Formula & Symmetry & System & Theory & Energy relative to the unstrained structure [meV/atom] & Direction-averaged in-plane stress σ$_{ip}$ (positive for tension) [GPa] \\
\hline
gallium aluminum phosphide Ga$_{5}$AlP$_{6}$ & #156 & (0001) in-plane biaxial strain of -0.5% & GFN1-xTB (tight binding) & 0.558 & -0.803 \\